Computed values

HfTiSnS6 (space group R3) by vdW-DF3-opt1 → computed band gap 0.17 eV